| formula | space group | system | theory | remark | result | expt. |
|---|---|---|---|---|---|---|
| NaCuGa2O4 | P-6m2 | - | PBEsol | doubtful | density of states within about 0.2 eV of the Fermi level 0.103 states/eV per atom | - |
| ReTi₂WS₈ | P6̄m2 | - | PBE+D3(BJ) | doubtful: the average over energy may be far from the value at the Fermi level itself, and can even change the other way | density of states within about 0.4 eV of the Fermi level 0.368 states/eV per atom; spin polarisation near the Fermi level 12.37 % | - |
| tetragonal BaTiO3 | P4mm | +1% biaxial strain in the (110) plane | PBE | - | strain normal to the (110) plane -0.466 % | - |
| MnNBr | P6̄m2 | at 3 gigapascals | rVV10 | not the ground state | volume 18 Å³ per atom | - |
| AlGaNiRu | P4mm | -1% (001) biaxial strain | PET-OMAD-S (machine-learned potential) | - | volume 12 Å³ per atom | - |
| AlInO₃ | R3c | - | PBE+D3 | - | volume 10 Å³ per atom | - |
| NbAu₃S₂Te₂ | Cmm2 | - | PBEsol | - | density of states within about 0.2 eV of the Fermi level 0.277 states/eV per atom | - |
| NbP | P6̄m2 | - | PBEsol | - | density of states within about 0.2 eV of the Fermi level 0.252 states/eV per atom; mean Fermi velocity 3.199 10⁵ m/s | - |
| PbCsBr₂I | P4/mmm | -0.8% (100) biaxial strain | PBEsol | - | energy relative to the unstrained cell 1.007 meV/atom; mean in-plane stress, positive in tension -0.432 GPa | - |
| dolomite-type CdMgC₂O₆ | R3̄ | - | HSE06 | - | calculated band gap 5.8 eV | - |
| FeNi₃ | R3̄m | -3.6% strain along the [0001] axis, no transverse cell relaxation | PBE | - | density of states within about 0.2 eV of the Fermi level 1.198 states/eV per atom; mean Fermi velocity 2.692 10⁵ m/s; spin polarisation near the Fermi level -60.99 %; largest spin moment on one atom 2.373 μB | unstrained FeNi3 (Cu3Au type (L1_2), Pm-3m): ordered moment = 2.97 μB (for Fe, 298 K, neutron diffraction and magnetization) |
| CuNaCl₂ | R3̄m | same cell size and shape as NaCuBr₂ | r2SCAN | doubtful | hole mass (harmonic mean over directions) 3.520 m_e | - |